{"compound": "CHC* dissociation into CH* and C* on the Al/Rh-terminated RhAl(110) surface", "method": "r2SCAN+rVV10//rev-vdW-DF2", "remark": "not checked against measurements", "reaction energy for separately adsorbed reactants and products [eV]": 1.55}
{"compound": "the reaction CH3NH2* → CH3* + NH2* on Ru(10-11)", "method": "r2SCAN+rVV10//rev-vdW-DF2", "remark": "not checked against measurements", "reaction energy for separately adsorbed reactants and products [eV]": -0.98}
{"compound": "reaction SiCH3* → CH3* + Si* on Si-terminated CoSi2(111) precovered with 16.1 Si per nm²", "system": "1.12 nm² cell", "method": "RPBE//rev-vdW-DF2", "remark": "not checked against measurements", "reaction energy for separately adsorbed reactants and products [eV]": -0.15}
{"compound": "elementary step RuO₂* + * → RuO* + O* on RuAl(100) with Al termination", "method": "optB88-vdW//rev-vdW-DF2", "remark": "this method puts whole depositions too far uphill", "reaction energy for separately adsorbed reactants and products [eV]": -0.05}